[r²SCAN+rVV10] polar Pca2₁ HfO2 containing Lu on 6.25% of cation sites together with compensating O-site vacancies on 1.56% of O sites, clamped to the polar phase's (001) plane at -2% biaxial strain, in its own lowest orientation, one quasi-random Hf30Lu2O63 cell (remark: not checked against measurements): energy relative to the polar Pca21 film = -25.3 meV per formula unit
[r²SCAN+rVV10] Sc:HfO2 in the non-polar Pbcn phase, with Sc on 6.25% of cation sites and compensating V_O on 1.56% of O sites, clamped to the polar phase's (111) plane at +3% biaxial strain, in its own lowest orientation, one quasi-random Hf30Sc2O63 cell (remark: not checked against measurements): energy relative to the polar Pca21 film = 42.5 meV per formula unit
[HSE06 on r²SCAN+rVV10 geometries] polar Pca2₁ HfO2 containing La on 6.25% of cation sites together with compensating O-site vacancies on 1.56% of O sites, clamped to the polar phase's (001) plane at +2% biaxial strain, in its own lowest orientation, one quasi-random Hf30La2O63 cell (remark: not checked against measurements): energy relative to the polar Pca21 film = -11.4 meV per formula unit